First-principles data

rev-vdW-DF2 gives the band of the symmetric C-H stretch of CH3 bonded to Si (2 modes per cell) at the reacting site after the step O-H* + O-SiMe2(NMe2)* → (O)2SiMe2* + HNMe2 (earlier: SiMe2(NMe2)2 binds at O-H and loses NMe2 as HNMe2) on a-SiO$_2$ (4.1 OH/nm²) (1.5 nm² supercell) (remark: not checked against measurements; one small patch, and a learned potential made the glass; the product may have lower forms) a per-cell infrared absorption intensity for light polarized normal to the surface of 0.5 km/mol.

rev-vdW-DF2 gives the band of the bend of SiH bonded to Ru and three Si (the higher in wavenumber of 2 such; one mode per cell) at the reacting site after the step Si-H* + RuCp2 → Si-Ru(C5H5)* + CpH on dimerized Si(100) slab (2×1 reconstruction, one terminal H per dimer atom) (1.2 nm² supercell) (remark: not checked against measurements; the product may have lower forms) a per-cell infrared absorption intensity for light polarized normal to the surface of 13 km/mol.

DFT (PBEsol) gives the band of the twist of NH2 bonded to two Si (mixed with the Mo-N stretch of N bonded to Mo and Si; the higher in wavenumber of 2 such; one mode per cell) at the reacting site after the step N-H* + MoF6 → N-MoF5* + HF on β-Si3N4(0001) with 6.0 NH2 and 6.0 NH per nm² (1.5 nm² cell) (remark: not checked against measurements; the product may have lower forms) a per-cell infrared absorption intensity for light polarized normal to the surface of 23 km/mol.

r2SCAN+rVV10 predicts that the band of the C-H stretch of CH3 bonded to N (the highest in wavenumber of 3 such; one mode per cell) at the reacting site after the step SiMe3(NMe2) → SiMe3* + NMe2* on clean (0001) face of α-phase Al$_2$O$_3$ (1.4 nm² supercell) (remark: not checked against measurements; the product may have lower forms) has a per-cell infrared absorption intensity for light polarized normal to the surface of 7.5 km/mol.

rev-vdW-DF2 predicts that the band of the O-H stretch of OH bonded to two Hf (one mode per cell) at the reacting site after the step O-H* + HfCl4 → O-HfCl3* + HCl on hydroxylated m-HfO$_2$(-111) (2.3 terminal OH and 2.3 μ-OH per nm²) (1.3 nm² supercell) (remark: not checked against measurements; the product may have lower forms) has a per-cell infrared absorption intensity for light polarized normal to the surface of 1.1 km/mol.

DFT (PBEsol) predicts that the band of the rock of NH2 bonded to Al (mixed with the wag of NH2 bonded to Al; the lower in wavenumber of 2 such; 4 modes per cell) at the reacting site after the step N-H* + HfCl4 → N-HfCl3* + HCl on AlN(10-10) with all Al on-top sites singly occupied by NH$_2$ and all N on-top sites by H (0.9 nm² supercell) (remark: not checked against measurements; the product may have lower forms; less sure, as it couples to atoms that were held) has a per-cell infrared absorption intensity for light polarized normal to the surface of 2.9 km/mol.